Computed values

When Si on Ga's site next to interstitial H in beta-Ga2O3 (C2/m) (charge 0, at a 4-fold site of Ga, C1 symmetry) is calculated with r²SCAN, the bond length r(Si–H) in the defect centre is 1.554 angstrom and the net spin magnetic moment is 0 μ_B.